compound & space group & method & formation energy per atom [eV/atom] \\
\hline
Ga3PAsSb & P3m1 & r²SCAN+SOC & -0.34 \\